{"compound": "bare ruthenium(0001)", "system": "reaction FC6H4NH2 → C6H5FN* + H* (by C-H scission), in-plane cell area 1.01 nm²", "method": "r2SCAN+rVV10", "remark": "not checked against measurements", "reaction energy with the products still adsorbed, referenced to the separated reactants [eV]": -3.09}
{"compound": "amorphous In-Ga oxide (In:Ga = 1:2)", "system": "O atom (neighbours Ga at 1.82 Å (which has 4 O), In at 2.11 Å (6 O), In at 2.14 Å (6 O); 3.88 Å from the defect) at an O vacancy (charge 0; the missing O was bonded to 1 In and 2 Ga; nearest metals Ga at 1.6 Å, Ga at 1.8 Å, In at 2.2 Å, Ga at 3.2 Å and Ga at 3.5 Å)", "method": "HSE06 on r2SCAN geometries", "remark": "such values missed their lab check; a learned potential made the glass", "nuclear quadrupole coupling constant C_Q of ¹⁷O [MHz]": 5.26, "quadrupolar asymmetry parameter η_Q": 0.74}
{"compound": "cleavage of the Si–N bond of the silicon nitride cluster model Si(NH2)2F-NHSiH3 by H3PO4 in aqueous solution", "system": "with 4 extra explicit water molecules and 1 M etchant, via an associative route", "method": "ωB97M-V/C-PCM//B3LYP-D4", "remark": "this method missed its lab check", "Gibbs energy change ΔG for forming the prereaction complex from the separated reactants at 25 °C [kJ/mol]": 14.4, "Gibbs free energy change at 25 °C from the separated reactants to transition state 1 (Si-O bond-forming step) [kJ/mol]": 18.9, "Gibbs energy change from the separated reactants to the first intermediate (adduct) at 25 °C [kJ/mol]": -31.6, "TS2 free energy vs. free reactants (2 H transfers, 25 °C) [kJ/mol]": 7.4, "free energy of intermediate 2 (an adduct) with respect to the isolated reactants at 25 °C [kJ/mol]": -49.6, "ΔG‡ for Si-O bond formation via TS3 measured from the separated reactants at 25 °C [kJ/mol]": -30.8}
{"compound": "amorphous In-Zn oxide (In:Zn = 1:3)", "system": "O atom (bonded to 1 In and 3 Zn; 3.58 Å from the defect) at interstitial H (charge -1; as H on metal; nearest metals Zn at 1.7 Å, Zn at 1.7 Å, Zn at 2.6 Å, In at 3.0 Å and Zn at 3.1 Å)", "method": "DFT (r2SCAN)", "remark": "such values missed their lab check; a learned potential made the glass; usually not the lowest form at this charge; includes a lasting rearrangement of the glass", "nuclear quadrupole coupling constant C_Q of ¹⁷O [MHz]": -1.78, "quadrupolar asymmetry parameter η_Q": 0.73}